Calculated properties

1. Al2 In2 N6 Sc1 Y1 (C2): PBE (remark: doubtful: the cell and its end members may not have kept one structure) energy relative to the composition-weighted average of ScInAlN3 and YInAlN3 in their Imm2 forms 4.076 meV/atom